Calculated properties

- C dangling bond (backed by three Si, a C adatom over a second-layer C) with B in place of the C near the interface of SiO2 on the polar faces of 4H-SiC, a-SiO2, 0.4 Å from interface 1 with the Si-terminated (0001) face of 4H-SiC: HISS (remark: one site in one model; a metastable level in HSE06; the same calculation in HSE06 missed its lab check) +2/+1 trap level above the valence band edge of 4H-SiC 0.51 eV, +1/0 trap level above the valence band edge of 4H-SiC 0.35 eV